DFT-r2SCAN run on Zr3PdPt2ZnIn2 (space group Amm2, orthorhombic) finished: DOS at EF with SOC = 0.28 per eV per atom